[DFT (PBEsol)] AgCu3Ni2Sn2 in Pmm2, -0.75% uniaxial strain along [100]: density of states within about 0.2 eV of the Fermi energy = 0.444 states/eV per atom, strain energy per atom = 0.251 meV per atom, stress along the uniaxial loading direction (positive for tension) = -0.511 GPa
[PW91] WNi₂Al in #225: ΔHf = -0.16 eV/atom
[optB86b-vdW] Mg3Na2P2S in P4/mmm: density of states within about 0.2 eV of the Fermi energy = 0.192 states/eV per atom
[PET-OMat-S (machine-learned potential)] K₃Mn₂Cl₇ in #139: ΔHf = -1.70 eV/atom